First-principles data

When PtPdSi$_{2}$ (No. 11) is calculated with PBEsol, the density of electronic states g(E) within roughly 0.4 eV on either side of the Fermi level is 0.260 states/eV per atom.
We ran PBEsol on CoNiGeSi (No. 31) ((2,2) superlattice) and found that its density of electronic states g(E) within roughly 0.4 eV on either side of the Fermi level is 0.445 states/eV per atom.
We ran PBEsol on Zr$_{2}$Sn$_{2}$S$_{4}$SeTe$_{3}$ (No. 6) ((2,2) superlattice) and found that its density of electronic states g(E) within roughly 0.4 eV on either side of the Fermi level is 0.269 states/eV per atom.
When Nb$_{2}$CN (No. 25) is calculated with PBE, the density of electronic states g(E) within roughly 0.4 eV on either side of the Fermi level is 0.526 states/eV per atom.
We ran PBEsol on ZrWSn$_{2}$Se$_{8}$ (No. 12) and found that its density of electronic states g(E) within roughly 0.4 eV on either side of the Fermi level is 0.479 states/eV per atom.
We ran LDA (VWN) on ZrSnS4 (C2/m) and found that its density of electronic states g(E) within roughly 0.4 eV on either side of the Fermi level is 0.136 states/eV per atom.
We ran LDA on Nb6InPt (Pm-3) (1 + 1 superlattice) and found that its density of electronic states g(E) within roughly 0.4 eV on either side of the Fermi level is 1.162 states/eV per atom.
When Cd4SSe2Te (Pmmm) is calculated with r²SCAN, the density of electronic states g(E) within roughly 0.4 eV on either side of the Fermi level is 0.158 states/eV per atom.
When PdNiTe$_{2}$Se$_{2}$ (No. 3) ((2,2) superlattice) is calculated with PBE, the density of electronic states g(E) within roughly 0.4 eV on either side of the Fermi level is 0.516 states/eV per atom.
We ran r²SCAN on Y2MnNiCo2 (Pmma) (1 + 1 superlattice) and found that its density of electronic states g(E) within roughly 0.4 eV on either side of the Fermi level is 0.766 states/eV per atom, its electron spin polarization in an energy window around E$_{F}$ is -45.66 % and its highest spin moment of any atom is 2.936 μ_B.
We ran PBE on CoFe (No. 187) and found that its density of electronic states g(E) within roughly 0.4 eV on either side of the Fermi level is 1.804 states/eV per atom and its electron spin polarization in an energy window around E$_{F}$ is 21.78 %.
We ran PBEsol on MnFe6Co (Amm2) and found that its density of electronic states g(E) within roughly 0.4 eV on either side of the Fermi level is 1.026 states/eV per atom, its electron spin polarization in an energy window around E$_{F}$ is 33.49 % and its highest spin moment of any atom is 2.324 μ_B.
We ran r²SCAN on PdFePtNi (No. 47) and found that its density of electronic states g(E) within roughly 0.4 eV on either side of the Fermi level is 0.576 states/eV per atom, its electron spin polarization in an energy window around E$_{F}$ is -56.47 % and its highest spin moment of any atom is 3.612 μ_B.
When HfZrV$_{2}$Re$_{2}$ (No. 51) ((2,2) superlattice) is calculated with PBEsol, the density of electronic states g(E) within roughly 0.4 eV on either side of the Fermi level is 0.636 states/eV per atom.
When Ni$_{6}$GaGe (No. 123) ((2,2) superlattice) is calculated with PBE (remark: doubtful), the density of electronic states g(E) within roughly 0.4 eV on either side of the Fermi level is 0.805 states/eV per atom.
When Zr$_{3}$Nb$_{3}$Hg$_{2}$ (No. 155) ((1,1) superlattice) is calculated with r²SCAN (remark: doubtful), the density of electronic states g(E) within roughly 0.4 eV on either side of the Fermi level is 0.945 states/eV per atom.
When NiC (No. 63) is calculated with PBE, the density of electronic states g(E) within roughly 0.4 eV on either side of the Fermi level is 0.541 states/eV per atom.
We ran PBEsol on MnP-type PdSi and found that its density of electronic states g(E) within roughly 0.4 eV on either side of the Fermi level is 0.258 states/eV per atom.
We ran LDA on NbMoSe2S2 (P-6m2) (4 + 4 superlattice) and found that its density of electronic states g(E) within roughly 0.4 eV on either side of the Fermi level is 0.396 states/eV per atom.
We ran r²SCAN on TaNbTiCN$_{2}$ (No. 6) ((1,1) superlattice) and found that its density of electronic states g(E) within roughly 0.4 eV on either side of the Fermi level is 0.403 states/eV per atom.
We ran PBE on ZrNbCN (No. 47) ((3,3) superlattice) and found that its density of electronic states g(E) within roughly 0.4 eV on either side of the Fermi level is 0.382 states/eV per atom.
We ran PBE on FeRuCo$_{2}$Ni$_{2}$ (No. 6) ((1,1) superlattice) and found that its density of electronic states g(E) within roughly 0.4 eV on either side of the Fermi level is 1.367 states/eV per atom, its electron spin polarization in an energy window around E$_{F}$ is -29.74 % and its highest spin moment of any atom is 2.378 μ_B.
We ran PBEsol on Co2NiPdSi3Ge (Pm) (2 + 2 superlattice) and found that its density of electronic states g(E) within roughly 0.4 eV on either side of the Fermi level is 0.384 states/eV per atom.
When Mg$_{3}$In$_{3}$Si$_{2}$ (No. 6) is calculated with PBEsol, the density of electronic states g(E) within roughly 0.4 eV on either side of the Fermi level is 0.370 states/eV per atom.
When HfZrTaNbSe$_{8}$ (No. 10) ((1,1) superlattice) is calculated with rev-vdW-DF2, the density of electronic states g(E) within roughly 0.4 eV on either side of the Fermi level is 0.434 states/eV per atom.
We ran optB88-vdW on TaMoSe$_{2}$S$_{2}$ (No. 187) ((2,2) superlattice) (remark: doubtful) and found that its density of electronic states g(E) within roughly 0.4 eV on either side of the Fermi level is 0.354 states/eV per atom.
When LiLaCdAs2 (Pmmm) is calculated with rSCAN, the density of electronic states g(E) within roughly 0.4 eV on either side of the Fermi level is 0.303 states/eV per atom.
When CoNiSi4 (P4/mmm) is calculated with PBEsol, the density of electronic states g(E) within roughly 0.4 eV on either side of the Fermi level is 0.188 states/eV per atom.
We ran PBE on Ba$_{2}$AgAuBi$_{2}$ (No. 187) ((1,1) superlattice) and found that its density of electronic states g(E) within roughly 0.4 eV on either side of the Fermi level is 0.110 states/eV per atom, its polycrystalline shear modulus in the Voigt-Reuss-Hill approximation is 21.56 GPa, its Young's modulus E in the Hill approximation is 54.05 GPa, its Poisson's ratio (Voigt–Reuss–Hill average) is 0.254, its polycrystalline longitudinal sound velocity is 2.839 km/s and its polycrystalline shear wave velocity is 1.631 km/s.
We ran SCAN on PtAu (No. 67) ((4,4) superlattice) and found that its density of electronic states g(E) within roughly 0.4 eV on either side of the Fermi level is 0.655 states/eV per atom.
When Pd$_{2}$NiPtGe$_{4}$ (No. 6) ((1,1) superlattice) is calculated with r²SCAN, the density of electronic states g(E) within roughly 0.4 eV on either side of the Fermi level is 0.275 states/eV per atom.
We ran SCAN on Ti$_{4}$Al$_{2}$BiSb (No. 25) ((2,2) superlattice) and found that its density of electronic states g(E) within roughly 0.4 eV on either side of the Fermi level is 0.708 states/eV per atom.